Simulation summary

LaYCu2O2S2 (space group P4mm) by DFT (r2SCAN) => mass-specific isochoric heat capacity at 298 K 0.393 kJ/(kg K)
Dy2O3 (space group Ia-3) by DFT (r2SCAN) => mass-specific isochoric heat capacity at 298 K 0.272 kJ/(kg K)
copper scandium sulfide (CuScS2) (space group C2/m) by DFT (r2SCAN) => mass-specific isochoric heat capacity at 298 K 0.525 kJ/(kg K)
SnGe3S4 (space group Pm) by r2SCAN+rVV10 => mass-specific isochoric heat capacity at 298 K 0.400 kJ/(kg K)
yttrium silver scandium oxide (YAg2ScO4) (space group P-3m1) by DFT (r2SCAN) => mass-specific isochoric heat capacity at 298 K 0.397 kJ/(kg K)
T′-Nd2CuO4 (space group I4/mmm) by DFT (r2SCAN) => mass-specific isochoric heat capacity at 298 K 0.349 kJ/(kg K)
GaPSe2S2 (space group P1) by r2SCAN+rVV10 => mass-specific isochoric heat capacity at 298 K 0.408 kJ/(kg K)
BaZn2As2 (space group P-3m1) by DFT (r2SCAN) => mass-specific isochoric heat capacity at 298 K 0.288 kJ/(kg K)